DFT results

With B3LYP, we obtain for wurtzite-stannite MgCu2SiS4 a calculated minimum direct energy gap of 3.23 eV. Experiment gives it a band gap of 3.2 eV (orthorhombic). Calculations on Re4Si7 [Cm, no. 8] with r2SCAN0 yield a calculated minimum direct energy gap of 1.24 eV. As measured, ReSi1.75 (alloy, triclinic, P1) has a smallest direct gap of 0.36 eV (298 K, optical measurements).